{"formula": "C", "sg": "Fd-3m", "case": "interstitial Pt", "xc": "r²SCAN", "remark": "this charge state isn't settled", "Bader charge on Pt for defect charge state q = -2 [e]": 0.54}
{"formula": "N3≡Si• dangling bond near the Si3N4/Al0.25Ga0.75N polar-face interfaces", "case": "5.1 Å into the amorphous Si3N4 from interface 2, the N face, (000-1), of Al0.25Ga0.75N against Si3N4, total charge 0, reaction: Si-H + HF → Si-F + H2", "xc": "r²SCAN+rVV10", "remark": "one path at one site in one model; not checked against measurements", "forward barrier height [eV]": 1.68, "reverse energy barrier [eV]": 0.69, "ΔE_rxn [eV]": 1.00}
{"formula": "a-InGaZnO (In:Ga:Zn = 3:1:1)", "case": "O atom (bonded to 2 In and 1 Zn at 1.99 to 2.09 Å), defect-free, quenched sample 2", "xc": "HSE06 on r²SCAN geometries", "remark": "such values missed their lab check; a learned potential made the glass; the sign means little, as η is near 1", "¹⁷O C_Q [MHz]": 2.79}
{"formula": "surface reaction CHCHCHCHC_ads → CHCHCH_ads + CHC_ads at the Al/Ir-terminated (110) surface of IrAl", "xc": "harmonic transition-state theory on optB88-vdW//rev-vdW-DF2", "remark": "the same calculation in rev-vdW-DF2 missed its lab check on barriers", "log₁₀ of the forward rate constant kf (s⁻¹) at 200 °C": 4.3, "log₁₀ of the forward rate constant kf (s⁻¹) at 300 °C": 6.1, "log₁₀ of the forward rate constant kf (s⁻¹) at 400 °C": 7.3, "log₁₀(k_−1/s⁻¹), reverse step, per site with θ = 1 for each reacting adsorbate, T = 300 °C": 3.9}